{"compound": "RuRh2Al3", "space_group": "P4/mmm", "method": "optB86b-vdW", "N(E) within ~0.4 eV of E_F [states/eV per atom]": 0.308}
{"compound": "Nb5Se2", "space_group": "I4/mmm, no. 139", "system": "Ta-for-Nb substitution (8-fold site), 1/25 substitution", "method": "r2SCAN+D3(BJ)", "N(E) within ~0.4 eV of E_F [states/eV per atom]": 0.676}
{"compound": "BeCu2GeSe4", "space_group": "I-42m, no. 121", "system": "Sb-for-Se substitution, 1/16 substitution", "method": "DFT (LDA)", "N(E) within ~0.4 eV of E_F [states/eV per atom]": 0.227}
{"compound": "CHf2N2Nb2", "space_group": "Imm2, no. 44", "system": "neutral Nb vacancy (5-fold site), supercell of 35 atoms", "method": "DFT (PBEsol)", "N(E) within ~0.4 eV of E_F [states/eV per atom]": 0.463}